DFT results

When HfZr2 (Cmcm) is calculated with r2SCAN meta-GGA, the atomic volume is 23.1 Å3/atom.
We ran r2SCAN meta-GGA on FeNi₇N (P1) and found that its atomic volume is 10.3 Å3/atom.
We ran r2SCAN meta-GGA on Sr₂La₆O₉ (R3̄m) and found that its atomic volume is 18.9 Å3/atom.
When MgAl2Te4 (P-3m1) is calculated with r2SCAN meta-GGA, the atomic volume is 31.9 Å3/atom.